TaW4 [I4/mmm], (110) surface / r²SCAN / workfunction 4.78 eV
cobalt digermanide (CoGe2) [I4/mcm], (100) face / r²SCAN / workfunction 4.70 eV
Zr2Pt2N [P-3m1], (01-11) face / r²SCAN / workfunction 3.46 eV
RaPdSi [P213], (210) surface / r²SCAN / workfunction 2.85 eV
dizirconium trioxide (Zr2O3) [P-4m2], (100) face / GGA-PBEsol / workfunction 3.24 eV
ScNb2Os4Al [P4/mmm], (113) face / r²SCAN / workfunction 3.91 eV
Ti2RuPd2 [I4/mmm], (105) face / r²SCAN / workfunction 4.42 eV
C14 MgCo2 [P63/mmc], (10-10) face / r²SCAN / workfunction 3.77 eV
AuCu3-type LaPb3, (221) face / r²SCAN / workfunction 3.50 eV
FeBi2 [I4/mcm], (110) surface / r²SCAN / workfunction 4.18 eV
Mg2Cu3Be [P63/mmc], (10-12) face / GGA-PBEsol / workfunction 3.84 eV
Mg2CuZn3 [R-3m], (20-25) surface / r²SCAN / workfunction 3.93 eV
HfCoAuZn [I-4m2], (112) face / r²SCAN / workfunction 4.30 eV
ScMo3 [Fm-3m], (331) surface / r²SCAN / workfunction 3.85 eV
Cu2Te3 [C2/m], (110) face / r2SCAN+rVV10 / workfunction 4.80 eV
Sm5NiBi2 [I4/mcm], (211) face / r²SCAN / workfunction 2.80 eV
Th2Cu3Ag [P6/mmm], (20-21) face / r²SCAN / workfunction 3.51 eV
LaPdSe [P63/mmc], (10-14) surface / GGA-PBEsol / workfunction 2.99 eV
Ti2Al5Ge [P-4m2], (113) face / r²SCAN / workfunction 4.15 eV
Pt14CuGe [P-1], (12-1) face / r²SCAN / workfunction 5.58 eV
PdSe [P42/m], (111) surface / r²SCAN / workfunction 5.01 eV
Li6Ta7N14 [R-3], (0001) face / r²SCAN / workfunction 3.85 eV
Ta5C3N3 [C2/m], (13-3) face / r²SCAN / workfunction 3.62 eV
Cu3Zn2Al3 [R-3m], (10-14) surface / r²SCAN / workfunction 4.16 eV
Ru5ZnAl7 [P-1], (310) face / r²SCAN / workfunction 4.76 eV
NiCu2Be2 [I4/mmm], (107) face, treated as non-magnetic / r²SCAN / workfunction 4.89 eV
Zr5AgIn2 [Cmmm], (221) face / r²SCAN / workfunction 4.06 eV
Zr3TlC2S2 [R-3m], (0001) surface / r²SCAN / workfunction 3.03 eV
B2 PdCu, (210) face / r²SCAN / workfunction 4.82 eV
Nb3Ir [Pm-3n], (221) surface / r²SCAN / workfunction 3.83 eV
tantalum monosulfide (TaS) [P4/nmm], (001) face / r2SCAN+rVV10 / workfunction 4.84 eV
Zr3Ti2Si3 [P63/mcm], (10-11) face / r²SCAN / workfunction 3.39 eV